Simulation summary

When the reaction O-H* + HfCl4 → O-HfCl3* + HCl at a full inhibitor layer of dichlorodimethylsilane (bound by SiMe2Cl2 + H* → SiC2H6Cl* + HCl; 3.3 per nm²), less one molecule per cell, on amorphous HfO2 with 6.7×10¹⁴ OH/cm² (surface cell area 1.19 nm², p = 10 Pa) is calculated with transition-state theory on rev-vdW-DF2//r2SCAN+rVV10 (remark: not checked against measurements; one patch of a glass that a learned potential made; with estimated vibrations), the log10(r_net / s⁻¹) per site at 150 °C, competing reactions neglected is -2.2, the log10(r_net / s⁻¹) per site at 250 °C, competing reactions neglected is -2.0 and the log10(r_net / s⁻¹) per site at 350 °C, competing reactions neglected is -1.8.
We ran transition-state theory on optB88-vdW//r2SCAN+rVV10 on the reaction Ru(tmm)(CO)3 → Ru(tmm)(CO)2* + CO* (Ru(tmm)(CO)3 = tricarbonyl(trimethylenemethane)ruthenium) on H-terminated Ru(0001) with one H atom in every fcc hollow (surface cell area 1.01 nm², p = 10 Pa) (remark: r2SCAN+rVV10 missed its lab check on sticking probabilities; another reaction may be faster; the product can fall back, so it assumes a further step that takes 1 s) and found that its log10(r_net / s⁻¹) per site at 150 °C, competing reactions neglected is -11.7, its log10(r_net / s⁻¹) per site at 250 °C, competing reactions neglected is -12.0, its log10(r_net / s⁻¹) per site at 350 °C, competing reactions neglected is -12.2 and its log10(r_net / s⁻¹) per site at 450 °C, competing reactions neglected is -12.4.
We ran transition-state theory on optB88-vdW//r2SCAN+rVV10 on the reaction Ru(tmm)(CO)3 → Ru(tmm)(CO)2* + CO (Ru(tmm)(CO)3 = tricarbonyl(trimethylenemethane)ruthenium) at a full inhibitor layer of (dimethylamino)trimethylsilane (bound by SiMe3(NMe2) + H* → SiC3H9* + C2H7N; 2.5 per nm²), less one molecule per cell, on α-cristobalite SiO2(101) with 4.9 single silanols per nm² (1.63 nm² cell, gas at 10 Pa) (remark: not checked against measurements; with estimated vibrations) and found that its log10(r_net / s⁻¹) per site at 150 °C, competing reactions neglected is -10.9, its log10(r_net / s⁻¹) per site at 250 °C, competing reactions neglected is -8.8 and its log10(r_net / s⁻¹) per site at 350 °C, competing reactions neglected is -7.4.
We ran transition-state theory on r2SCAN+rVV10 on the reaction [C4H10O3Si]H* + RuO4 → [C4H10O3Si]ORuO2(OH)* at a full inhibitor layer of butyltrihydroxysilane (bound by Si(nBu)(OH)3 → SiC4H11O3* + ½ H2; 5.4 per nm²) on clean Cu(111) (surface cell area 1.48 nm², p = 10 Pa) (remark: not checked against measurements; the reference layer relaxed to a lower form; with estimated vibrations) and found that its log10(r_net / s⁻¹) per site at 150 °C, competing reactions neglected is -8.5, its log10(r_net / s⁻¹) per site at 250 °C, competing reactions neglected is -6.9 and its log10(r_net / s⁻¹) per site at 350 °C, competing reactions neglected is -5.7.
We ran transition-state theory on rev-vdW-DF2//r2SCAN+rVV10 on the reaction HfI4 → HfI3* + I* at a full inhibitor layer of butanethiol (bound by BuSH → C4H9S* + ½ H2; 6.1 per nm²), less one molecule per cell, on clean W(110) (surface cell area 1.48 nm², p = 10 Pa) (remark: not checked against measurements; from a constrained structure, not a true saddle; the inhibitors move aside, over an unknown barrier; the product can fall back, so it assumes a further step that takes 1 s; the reference layer relaxed to a lower form; the top may be a constrained point on the way into the layer; with estimated vibrations) and found that its log10(r_net / s⁻¹) per site at 150 °C, competing reactions neglected is -22.9, its log10(r_net / s⁻¹) per site at 250 °C, competing reactions neglected is -19.9 and its log10(r_net / s⁻¹) per site at 350 °C, competing reactions neglected is -18.9.
We ran transition-state theory on rev-vdW-DF2//r2SCAN+rVV10 on the reaction [C5H7O2]* + Mo(CO)6 → [C5H7O2]Mo(CO)5* + CO at a full inhibitor layer of acetylacetone (enol) (bound by Hacac → C5H7O2* + ½ H2; 3.4 per nm²), less one molecule per cell, on bare TiN(100) (1.78 nm² cell, gas at 10 Pa) (remark: not checked against measurements; from a constrained structure, not a true saddle; the final products' energy is unknown; with estimated vibrations) and found that its log10(r_net / s⁻¹) per site at 150 °C, competing reactions neglected is -27.7, its log10(r_net / s⁻¹) per site at 250 °C, competing reactions neglected is -22.8 and its log10(r_net / s⁻¹) per site at 350 °C, competing reactions neglected is -19.4.